Q: What does SCAN+rVV10 give for MnNiPdS6 in P312, trigonal (remark: not the ground state)?
A: The magnetic moment is 0.33 μB/atom.

Q: What does PBEsol+SOC give for thallium cobalt trichloride in P6_3/mmc, hexagonal (-2.4% (10-10) biaxial strain)?
A: The magnetic moment is 0.58 μB/atom.